formula & symmetry & theory & remark & energy of mixing ΔE$_{mix}$ (reference states: KLaSn$_2$O$_6$ and KLaZr$_2$O$_6$, both in space group P4/mmm) [meV per atom] \\
\hline
KLaZrSnO6 & I4/mmm & r²SCAN+D3(BJ)-ATM & doubtful: the cell and its end members may not have kept one structure & -15.77 \\